{"compound": "Li4V2F9", "space_group": "P-3c1", "method": "r2SCAN+U", "mean Bader charge (Li) [e]": 0.92, "mean Bader charge (V) [e]": 1.86, "mean Bader charge (F) [e]": -0.82}
{"compound": "Sc₅Si₂Sb₂", "space_group": "No. 64", "method": "DFT (r2SCAN)", "mean Bader charge (Sc) [e]": 1.49, "mean Bader charge (Si) [e]": -2.00, "mean Bader charge (Sb) [e]": -1.72}
{"compound": "C₈H₁₀FeO₄", "space_group": "No. 2", "method": "r2SCAN+rVV10", "mean Bader charge (Fe) [e]": 1.47, "mean Bader charge (H) [e]": 0.01, "mean Bader charge (C) [e]": 0.43, "mean Bader charge (O) [e]": -1.26}
{"compound": "C3S8", "space_group": "P-1", "method": "r2SCAN+rVV10", "mean Bader charge (C) [e]": -0.42, "mean Bader charge (S) [e]": 0.16}
{"compound": "HfP₂S₈", "space_group": "No. 118", "method": "r2SCAN+rVV10", "mean Bader charge (Hf) [e]": 2.16, "mean Bader charge (P) [e]": 1.61, "mean Bader charge (S) [e]": -0.67}
{"compound": "Ta2Co21B6", "space_group": "Fm-3m", "method": "DFT (r2SCAN)", "mean Bader charge (Ta) [e]": 1.39, "mean Bader charge (Co) [e]": 0.00, "mean Bader charge (B) [e]": -0.47}
{"compound": "cadmium orthoborate", "space_group": "No. 2", "method": "DFT (r2SCAN)", "mean Bader charge (Cd) [e]": 1.37, "mean Bader charge (B) [e]": 2.40, "mean Bader charge (O) [e]": -1.49}
{"compound": "Rh2MoO6", "space_group": "P42/mnm", "method": "DFT (r2SCAN)", "mean Bader charge (Rh) [e]": 1.53, "mean Bader charge (Mo) [e]": 2.77, "mean Bader charge (O) [e]": -0.97}